At the ωB97M-V//ωB97X-D3(BJ) level, gaseous CoCpI shows a ground-state spin multiplicity (2S+1) of 4.